Calculated properties

GGA-PBEsol run on rutile TiO2/GeO2 (100) superlattice, 2 and 1 cation planes in turn, stress-free, space group Pnnm, the ideal rutile cell's axes (remark: not checked against measurements) finished: length of lattice vector a = 4.551 Å, cell length b = 4.549 Å, c = 2.914 Å, V/Z = 30.16 Å3
r2SCAN+rVV10 run on rock salt Al0.83Sc0.17N with Y on 8.33% of the cation sites, stress-free, one quasi-random Al36Sc8Y4N48 cell (remark: not checked against measurements) finished: unit-cell dimension a = 4.218 Å
DFT-LDA run on boron-doped zinc blende AlN, 8.33 at.% on the cation sublattice, σ = 0, single SQS configuration, Al44B4N48 (remark: not checked against measurements) finished: unit-cell dimension a = 4.282 Å
DFT-LDA run on (Zn, Si)-codoped w-GaN with Zn on 8.33% and Si on 8.33% of cation sites, σ = 0, single SQS configuration, Ga40Zn4Si4N48 (remark: not checked against measurements) finished: unit-cell dimension a = 3.138 Å, lattice parameter c = 5.123 Å
GGA-PBEsol run on Ga-doped rocksalt AlN with 8.33% of the cation sites substituted, σ = 0, single SQS configuration, Al44Ga4N48 finished: unit-cell dimension a = 4.062 Å
DFT-LDA run on rock salt GaN with Mg on 16.7% of the cation sites and Nb on 8.33% of the cation sites, stress-free, one quasi-random Ga36Mg8Nb4N48 cell (remark: not checked against measurements) finished: unit-cell dimension a = 4.229 Å
r²SCAN run on B-substituted wurtzite Al0.67Sc0.33N (8.33% cation-site substitution), (0001) growth plane, -3% biaxial strain, disorder represented by a single quasi-random Al28Sc16B4N48 supercell (remark: not checked against measurements) finished: unit-cell dimension a = 3.150 Å, lattice parameter c = 5.111 Å
GGA-PBEsol run on wurtzite ZnO with Be on 25% of the cation sites, stress-free, one quasi-random Zn36Be12O48 cell (remark: not checked against measurements) finished: unit-cell dimension a = 3.092 Å, lattice parameter c = 4.991 Å
r²SCAN run on Ge6Ru7Sc4 in Im-3m finished: length of lattice vector a = 8.110 Å
GGA-PBEsol run on CaGe2Rh2 in I4/mmm finished: length of lattice vector a = 4.1169 Å, c = 10.3493 Å
r2SCAN+rVV10 run on wurtzite Al0.75Sc0.25N doped with Mg on 6.25% of cation sites and charge-compensated by vacancies on 2.08% of the N sites, σ = 0, single SQS configuration, Al33Sc12Mg3N47 (remark: not checked against measurements) finished: unit-cell dimension a = 3.247 Å, lattice parameter c = 4.991 Å
DFT-LDA run on perovskite polymorph of KNbO3, (001) film, +3% biaxial epitaxial strain, Amm2, apc ≤ bpc (remark: not checked against measurements) finished: length of lattice vector a = 4.083 Å, cell length b = 4.083 Å, c = 3.885 Å, V/Z = 64.76 Å3, avg. ∠M–X–M (X = anion linking MX₆ octahedra) = 169.8 deg